DFT results

RPBE run on volume diffusion of Ru in fcc Ir (remark: the same calculation in r2SCAN missed its lab check; not relaxed in its magnetic state) finished: Q = E_f + Em (E_f = 0 if no defect must form) = 4.26 eV
PBEsol run on diffusion of Ta along the Σ3 (112) symmetric tilt grain boundary with a [1-10] tilt axis in bcc Mo (remark: the same calculation in r2SCAN missed its lab check) finished: activation enthalpy of diffusion in the [1-10] direction, including any defect formation enthalpy = 4.01 eV, activation enthalpy of diffusion in the [11-1] direction, including any defect formation enthalpy = 3.87 eV, activation energy in the easiest direction minus the bulk value = -0.42 eV, difference between grain-boundary and bulk activation energies plus segregation energy (lowest-barrier direction) = -0.38 eV